Crystal	Space group	System	Theory	Remark	Result
clean TiN(100) surface	-	surface Ti atom (bonded to 5 N, and to N of the adsorbate; 0.1 Å below the adsorbate-free surface's top heavy atom) beside intact adsorbed 1,2,4-triazole, coverage 0.86 per nm²	PBEsol ΔSCF on r2SCAN+rVV10 geometries	its lab check passed, but had no case like this; its calibration, in a metal, may not carry over	Ti 2p3/2 binding energy (referenced to the Fermi level, calibrated to one measured line) 454.84 eV
ML NbOBr2 (structure type: NbOI2)	-	at +1% biaxial strain, uniform polarization reversal at fixed lattice	r2SCAN+rVV10	not checked against measurements	switching barrier 39.72 meV per 8-atom cell
gas-phase DEA reaction HfCl3(NSi2H6) + e⁻ → HfCl2(NSi2H6) + Cl⁻	-	-	ωB97M-V//ωB97X-D3(BJ)	not checked against measurements	thermochemical reaction threshold ΔE(0 K) 1.71 eV
gas-phase DEA reaction RuHCl2 + e⁻ → RuCl2 + H⁻	-	-	r2SCAN-D4//ωB97X-D3(BJ)	not checked against measurements	thermochemical reaction threshold ΔE(0 K) 1.77 eV
the gas-phase dissociation Al(allyl)2⁻ → Al(allyl) + allyl⁻	-	-	ωB97M-V//ωB97X-D3(BJ)	not checked against measurements	energy of dissociation at 0 K 1.89 eV
a single Pt adatom on graphene	-	-	transition-state theory on r2SCAN+rVV10	this method missed its lab check on barriers	hop frequency per pathway in the easiest direction at 25 °C 2.2e+09 s⁻¹; hop frequency per pathway in the easiest direction at 100 °C 8.5e+09 s⁻¹; hop frequency per pathway in the easiest direction at 250 °C 4.1e+10 s⁻¹; hop frequency per pathway in the easiest direction at 400 °C 9.7e+10 s⁻¹
Si-N bond breaking in silicon nitride (modeled by the cluster Si(NHSiH3)2F-NHSiH3) by an aqueous F⁻/NH4⁺ etchant	-	3 further explicit waters, etchant at 1 mol/L, its parts already together, associative path	r2SCAN-D4/SMD//B3LYP-D4	this method missed its lab check; the change with temperature is unreliable; ωB97M-V's Si-N barriers are far below those from measured etch rates	log10 of the Eyring rate constant per bond (s⁻¹) at 80 °C and 1 M preassociated etchant 5.5
YNiGa2	Cmcm	r2SCAN structure, axes a < c < b	LAK	-	a-axis ρ₀λ figure of merit in the constant-mean-free-path approximation 12.0 ×10⁻¹⁶ Ω m²; resistivity–mean free path product for transport along b, constant-λ approximation 21.3 ×10⁻¹⁶ Ω m²; resistivity–mean free path product for transport along c, constant-λ approximation 25.0 ×10⁻¹⁶ Ω m²; ρλ product (constant mean free path, from the direction-averaged conductivity) 17.6 ×10⁻¹⁶ Ω m²